First-principles data

2D heterostructure W₀.₇₅Mo₀.₂₅Se₂/tin selenide by HSE06 with r2SCAN's spin-orbit shift => theoretical band gap of SnSe 1.51 eV, theoretical band gap of W0.75Mo0.25Se2 1.74 eV
PtSeTe on MoSTe by r2SCAN+rVV10 with HSE06 band edges => Ec(PtSeTe) - Ec(MoSTe) -0.347 eV